DFT results

When a recoiling C atom in silicon carbide [P63mc] (polytype 4H, PKA site: one of the inequivalent sites, coordination: 4 Si, cell: 192 atoms, 0 K, recoil angle: ~3° to [10-10] and 59° to a bonded neighbor's direction, impact parameter: 0.7 Å to Si at 3.5 Å along the recoil axis, recoil energy: 32.6 eV, one trajectory) is calculated with PBEsol on r2SCAN geometries (remark: not checked against measurements), the potential energy over the perfect crystal's (at the trajectory's highest frame) is 24.44 eV.